Simulation summary

With r2SCAN+rVV10, we obtain for OsBr<sub>5</sub>Cl (P-1, No. 2) an electron effective mass of 2.90 m_e. Calculations on ordered CsRb<sub>0.5</sub>K<sub>0.5</sub>TeO<sub>3</sub> (P-3m1, No. 164) with DFT-r2SCAN yield a volume of 23.6 Å³/atom. With DFT-r2SCAN, we obtain for HfZrGe2 (Pmc21) (remark: metallic, and in good metals electrons carry most of the heat) a bulk over shear modulus of 1.82, a longitudinal sound speed of 5.00 km/s, a transverse sound speed of 2.82 km/s, a mean sound speed of 3.13 km/s, a Debye temperature of 353 K and a minimum lattice thermal conductivity of 0.85 W/(m K). Calculations on Y<sub>2</sub>ThRu<sub>3</sub> (P-3m1, No. 164) with DFT-r2SCAN yield a volume of 20.4 Å³/atom.